First-principles data

Task: estimate the HSE06 hybrid DFT result for Al3NPAs (space group Imm2) (at 2.5 GPa).
Answer: calculated E_gap 1.3 eV

Task: estimate the HSE06 hybrid DFT result for tetragonal C1 Cu1 La2 Ni1 (space group No. 123).
Answer: calculated E_gap 0.0 eV

Task: estimate the HISS result for trigonal Al1 Ga2 P1 Sb2 (space group No. 156) (remark: doubtful).
Answer: calculated direct gap E_g,dir 0.438 eV

In experiments on O2 Zr1 (tetragonal, P42/nmc), the smallest direct gap is 5.87 eV (film, nanostructure, 5 nm layers in Al2O3 nanolaminate, Al2O3 absorption subtracted, optical transmission and reflection).
Q: What does DFT-LDA give for tetragonal O2 Zr1 (space group No. 137) (+1% [001] uniaxial strain)?
A: The calculated direct gap E_g,dir is 4.098 eV.

Q: What does DFT (PBEsol) give for tetragonal Cu1 In4 Ni1 (space group No. 123) (at a pressure of 6 GPa)?
A: The mean density of states in a window of roughly ±0.2 eV centred on E_F is 0.328 states/eV per atom.

Q: What does revPBE0 give for rhombohedral Al6 As1 In1 P6 (space group No. 160)?
A: The cell volume per atom is 22 Å^3/atom.

Task: estimate the DFT (PBEsol) result for tetragonal Mg1 Rh1 Zn1 (space group No. 107).
Answer: mean ρ_0 × λ over crystal directions 13.85 10⁻¹⁶ Ω m², bulk resistivity × MFP, basal plane 15.71 10⁻¹⁶ Ω m², ρ_0 × λ (∥ c) 11.20 10⁻¹⁶ Ω m², isotropic Poisson ratio (VRH) 0.268, longitudinal wave velocity of the polycrystalline aggregate 4.870 km s⁻¹ and aggregate shear-wave velocity V_S 2.744 km s⁻¹

Q: What does DFT (PBEsol) give for tetragonal C1 Si3 (space group No. 115)?
A: The a-axis length is 3.409 angstrom, the c lattice constant is 5.008 angstrom, the density is 2.747 g/cc, the average distance from each atom to its closest neighbor is 2.050 angstrom, the minimum first-shell distance around Si is 1.976 angstrom and the maximum first-shell bond length around silicon is 2.274 angstrom.

Task: estimate the DFT (PBEsol) result for MgCdSnS3 (space group P3m1) (+0.5% biaxial strain in the (11-20) plane).
Answer: strain energy E_s 0.389 meV/atom and direction-averaged in-plane stress σ_ip (positive for tension) 0.608 GPa

Task: estimate the r2SCAN+rVV10 result for Sr2Al3Ga5S14 (space group P1).
Answer: E_form -1.3 eV/atom

Q: What does PET-OMAD-S (machine-learned potential) give for monoclinic Al1 O8 Sc1 Ta2 (space group No. 10)?
A: The lowest q = 0 optical phonon frequency ν_opt (minus sign if imaginary) is 48.97 cm-1.

Q: What does MEAM (force field) give for tetragonal Pd7 V1 (space group No. 139) (+2% [110] uniaxial strain)?
A: The lowest q = 0 optical phonon frequency ν_opt (minus sign if imaginary) is 100.8 cm-1.